- WTiN in Pmn21, #31, lattice parameters set to ZrTiN values: DFT (PBEsol) mean density of states in a window of roughly ±0.2 eV centred on EF 0.663 states/eV per atom, Drude plasma energy ħω_p averaged over directions 3.631 eV, orientationally averaged ρλ figure of merit 13.42 10⁻¹⁶ Ω m²
- WHfO4 in Cmmm: RPBE mean density of states in a window of roughly ±0.2 eV centred on EF 0.749 states/eV per atom
- NbWSi4 in Amm2, +2.4% biaxial strain in the (010) plane: DFT (PBEsol) mean density of states in a window of roughly ±0.2 eV centred on EF 0.590 states/eV per atom, average in-plane stress (tensile positive) 6.029 GPa
- WMo3C4 in Pmm2, #25, +2.4% (001) biaxial strain: rSCAN mean density of states in a window of roughly ±0.2 eV centred on EF 0.187 states/eV per atom
- PbCaNb2O6 in P4/mmm, #123: DFT (PBEsol) mean density of states in a window of roughly ±0.2 eV centred on EF 0.330 states/eV per atom
- Au3In4Sn in P4mm: rev-vdW-DF2 mean density of states in a window of roughly ±0.2 eV centred on EF 0.426 states/eV per atom
- Ag2GaBC2 in P-6m2, #187: DFT-LDA mean density of states in a window of roughly ±0.2 eV centred on EF 0.240 states/eV per atom
- MoTaSTe3 in P3m1, #156: DFT (PBE) mean density of states in a window of roughly ±0.2 eV centred on EF 0.603 states/eV per atom
- RhSi in P21/c, -0.5% biaxial strain in the (100) plane: vdW-DF-cx (remark: doubtful) mean density of states in a window of roughly ±0.2 eV centred on EF 0.089 states/eV per atom
- chromium(III) telluride in R-3, #148, +2.4% [0001] uniaxial strain: DFT-LDA (remark: doubtful) mean density of states in a window of roughly ±0.2 eV centred on EF 0.440 states/eV per atom, spin polarisation of the electronic states near the Fermi level 13.87 %
- Mn3Co3Sn2 in P-4m2, #115: DFT (PBEsol) (remark: doubtful) mean density of states in a window of roughly ±0.2 eV centred on EF 1.078 states/eV per atom, spin polarisation of the electronic states near the Fermi level -58.09 %
- LaYTe6, isolated sheet, biaxially strained in plane by +1.5%: WC (remark: doubtful) mean density of states in a window of roughly ±0.2 eV centred on EF 0.291 states/eV per atom
- Ni2Cu3 in C2/m, #12, +1% (001) biaxial strain: DFT (PBEsol) (remark: doubtful) mean density of states in a window of roughly ±0.2 eV centred on EF 0.761 states/eV per atom
- NbWS2Se2, sheet: r2SCAN meta-GGA mean density of states in a window of roughly ±0.2 eV centred on EF 0.460 states/eV per atom
- AlBAs2 in P-6m2, #187: PBE+D3(BJ) (remark: doubtful) mean density of states in a window of roughly ±0.2 eV centred on EF 0.059 states/eV per atom
- GaTaCGe in R3m, #160: DFT (PBEsol) mean density of states in a window of roughly ±0.2 eV centred on EF 0.503 states/eV per atom, average vF 4.486 10⁵ m/s
- RuNiGeSi in Pm, #6: MS2 (remark: doubtful) mean density of states in a window of roughly ±0.2 eV centred on EF 0.182 states/eV per atom
- V6GaPb in Pm-3, #200: SCAN mean density of states in a window of roughly ±0.2 eV centred on EF 1.365 states/eV per atom, spin polarisation of the electronic states near the Fermi level -43.53 %, maximum local spin moment 0.308 μB
- 1T-niobium diselenide, -2% (0001) biaxial strain: GFN1-xTB (tight binding) mean density of states in a window of roughly ±0.2 eV centred on EF 1.155 states/eV per atom, average vF 2.311 10⁵ m/s
- ZrTiMoN3 in P3m1, #156: DFT (PBEsol) mean density of states in a window of roughly ±0.2 eV centred on EF 0.511 states/eV per atom
- PtPb4 in P4/nbm, at 6 GPa: SCAN (remark: doubtful: the k-mesh, or the interpolation on it, may be too coarse) mean density of states in a window of roughly ±0.2 eV centred on EF 0.419 states/eV per atom
- Ba2NbSnSe6 in P4/mmm, #123: RPBE (remark: doubtful) mean density of states in a window of roughly ±0.2 eV centred on EF 0.244 states/eV per atom
- Hf3Ru3As2P in P-6, #174, +1.5% (11-20) biaxial strain: DFT (PBEsol) mean density of states in a window of roughly ±0.2 eV centred on EF 0.551 states/eV per atom, energy difference ΔE with respect to the unstrained lattice 7.423 meV per atom, average in-plane stress (tensile positive) 5.253 GPa
- WPt in P4/mmm, #123: DFT (PBE) mean density of states in a window of roughly ±0.2 eV centred on EF 0.794 states/eV per atom, average vF 4.406 10⁵ m/s
- HfTi3Si4 in Pmmm: DFT (PBE) mean density of states in a window of roughly ±0.2 eV centred on EF 0.524 states/eV per atom
- LiAlPI in P63mc, #186: DFT (PBEsol) (remark: doubtful) mean density of states in a window of roughly ±0.2 eV centred on EF 0.155 states/eV per atom
- ZrTi3N4 in Pm-3m, +2% uniaxial strain along [001]: revPBE mean density of states in a window of roughly ±0.2 eV centred on EF 0.452 states/eV per atom, energy difference ΔE with respect to the unstrained lattice 4.754 meV per atom, uniaxial stress (tension positive) 7.811 GPa
- PtPdNi2Ge4 in Pm, -3% uniaxial strain along [001], other dimensions held: DFT (PBE) mean density of states in a window of roughly ±0.2 eV centred on EF 0.279 states/eV per atom, energy difference ΔE with respect to the unstrained lattice 8.351 meV per atom, uniaxial stress (tension positive) -5.856 GPa
- tantalum arsenide in P63/mmc, #194: SCAN mean density of states in a window of roughly ±0.2 eV centred on EF 0.275 states/eV per atom
- Pb2NbSnO6 in I4/m: WC mean density of states in a window of roughly ±0.2 eV centred on EF 0.190 states/eV per atom
- FePd3Ni3Al in P-4m2, #115: optB86b-vdW mean density of states in a window of roughly ±0.2 eV centred on EF 0.766 states/eV per atom, spin polarisation of the electronic states near the Fermi level -41.30 %, maximum local spin moment 3.047 μB
- Co2PI in P-6m2, #187, at 10 gigapascals: DFT (PBEsol) mean density of states in a window of roughly ±0.2 eV centred on EF 0.711 states/eV per atom, average vF 3.244 10⁵ m/s